{"compound": "hexagonal BaZnSi", "space_group": "P63/mmc, no. 194", "method": "r2SCAN meta-GGA", "permittivity at 633 nm (ε1)": 3.0, "permittivity at 633 nm (ε2)": 11}
{"compound": "hexagonal HfNiGa", "space_group": "P-62c, no. 190", "method": "r2SCAN meta-GGA", "permittivity at 633 nm (ε1)": 12, "permittivity at 633 nm (ε2)": 26}
{"compound": "monoclinic ordered CaHf0.5Ti0.5As2", "space_group": "P2/m, no. 10", "method": "r2SCAN meta-GGA", "permittivity at 633 nm (ε1)": 2.4, "permittivity at 633 nm (ε2)": 9.8}
{"compound": "tetragonal Ti2Au6Al", "space_group": "P42/mnm, no. 136", "method": "r2SCAN meta-GGA", "permittivity at 633 nm (ε1)": 3.2, "permittivity at 633 nm (ε2)": 14}
{"compound": "monoclinic Pd4AgP", "space_group": "C2/c, no. 15", "method": "r2SCAN meta-GGA", "permittivity at 633 nm (ε1)": -2.0, "permittivity at 633 nm (ε2)": 16}
{"compound": "hexagonal CaPd5", "space_group": "P6/mmm, no. 191", "method": "r2SCAN meta-GGA", "permittivity at 633 nm (ε1)": -11, "permittivity at 633 nm (ε2)": 17}
{"compound": "orthorhombic Y5Ge2Bi2", "space_group": "Cmce, no. 64", "method": "r2SCAN+rVV10", "permittivity at 633 nm (ε1)": 6.5, "permittivity at 633 nm (ε2)": 16}
{"compound": "YSn2Te4", "space_group": "Cmcm", "method": "r2SCAN+rVV10", "permittivity at 633 nm (ε1)": 15, "permittivity at 633 nm (ε2)": 22}